r2SCAN+rVV10 predicts that CHF3 adsorbed on the clean AlN(10-10) surface (1.08 intact molecules per nm²) has a closest bonding distance of adsorbate F to surface Al of 2.19 Å, a largest change in C-F bond length on adsorption of 0.044 Å and a largest change in C-H bond length on adsorption of 0.001 Å.